Calculated properties

## hexagonal La$_{2}$GaAl$_{2}$Ge [P$\bar{6}$m2], (11$\bar{2}$0) slab, 4.3 Å film
DFT-PBEsol results
specific surface energy: 1.29 J/m2

## rhombohedral NaHS [R3m], (11$\bar{2}$0) slab, 19.9 Å film
hybrid DFT (HSE06) results
computed bandgap: 4.23 eV

## tetragonal NbW$_{3}$Mo$_{2}$ [P4/mmm]
DFT (r2SCAN) results
unit-cell parameter a: 3.180 Å
c: 9.561 Å
density: 14.37 g/cc
average nearest-neighbor distance ⟨d$_{NN}$⟩: 2.745 Å
smallest interatomic separation: 2.735 Å

## ScHfAg [Pnma], (001) surface, 12.1 Å film
hybrid DFT (HSE06) results
work function: 3.72 eV

## DyAl [Pm-3m]
BEEF-vdW results
formation energy from the elements: -0.30 eV per atom

## L12 Pd$_{3}$Sn, (311) slab, 7.2 Å film
DFT-PBEsol results
work function: 4.65 eV

## triclinic W$_{2}$MoS$_{6}$ [P1]
M06-SX results
computed maximum bandgap in the neighbourhood of the Fermi energy: 1.669 eV
computed ε(lowest unoccupied) − ε(highest occupied): 1.669 eV

## rhombohedral FeCo$_{2}$Ni$_{2}$ [R$\bar{3}$m]
DFT (r2SCAN) results
lowest zone-center optical phonon frequency (negative if imaginary): 84.54 1/cm